Simulation summary

crystal & case & theory & remark & result \\
\hline
NH$_2$/NH-terminated β-Si$_3$N$_4$(0001) (6.0 NH$_2$ nm⁻², 6.0 NH nm⁻²) & band of the antisymmetric N-H stretch of weakly hydrogen-bonded NH2 bonded to Hf and Si (one mode per cell) at the reacting site after the step N-H* + Hf(OMe)4 → N-Hf(OMe)3* + MeOH, 1.5 nm² surface cell & DFT (PBEsol) & not checked against measurements; the product may have lower forms & infrared band strength per cell for out-of-plane polarisation 3.9 km/mol \\
single N_Si defect 3.1 Å beneath the Si-terminated PtSi(011) surface & unit cell with b < a < c, N leaves the site during geometry optimization & RPBE on rescaled rev-vdW-DF2 geometries & the same calculation in rev-vdW-DF2 missed its lab check on pure metals; a host atom moved far off its site; metastable, as the impurity lies lower away from the site & substitutional incorporation energy (N source: gaseous NH$_3$ minus 3/2 H$_2$, Si sink: crystalline Si) 3.45 eV \\